| Formula | Space group | Functional | Cell volume per atom [A^3/atom] |
|---|---|---|---|
| LaCd3PSe3 | R3m | r2SCAN+rVV10 | 28.0 |
| Zr3C2N | P4/nmm | r²SCAN | 12.8 |